Computed values

crystal  system  method  remark  result
interstitial oxygen in amorphous InGaZnO4 quenched at 3 K/ps  at a site where it rests at charge 0 as a peroxide ion, with O bonded to Ga at 2.04 Å, Zn at 2.13 Å, In at 2.27 Å, and O bonded to In at 2.16 Å, In at 2.20 Å  HSE06 hybrid DFT  a learned potential made the glass; not checked against measurements, and a related check on crystals missed; the RPA puts such levels lower in energy; one site in one model; includes a lasting rearrangement of the glass  (0/-2) CTL below the CBM 0.74 eV
interstitial oxygen in amorphous indium gallium zinc oxide (In:Ga:Zn = 1:4:1)  at a site where it rests at charge 0 as a peroxide ion, with O bonded to Ga at 2.03 Å, Ga at 2.10 Å, and O bonded to Zn at 2.03 Å, In at 2.17 Å, In at 2.25 Å  DD-PBE0  a learned potential made the glass; not checked against measurements, and a related check on crystals missed; one site in one model  (0/-2) CTL below the CBM 1.97 eV; (0/-2) CTL above the VBM 2.18 eV